Computed values

r2SCAN+SOC predicts that CB electrons in ZnVAsO6 (P-31c, No. 163) has a Seebeck coefficient (1e+18 cm⁻³ doping, 900 K) of -756 μV K⁻¹, a Seebeck coefficient (1e+19 cm⁻³ doping, 900 K) of -559 μV K⁻¹, a Seebeck coefficient (1e+20 cm⁻³ doping, 900 K) of -364 μV K⁻¹ and a Seebeck coefficient (1e+21 cm⁻³ doping, 900 K) of -189 μV K⁻¹. r2SCAN+rVV10 and r2SCAN predicts that Ga2SnTe (I-42d) has a highest thickness-shear piezoelectric coupling K² of 2.4 %, a largest thin-film piezoelectric coefficient e31,f of 0.37 C/m² and a maximum energy harvesting figure of merit of 0.8 GPa.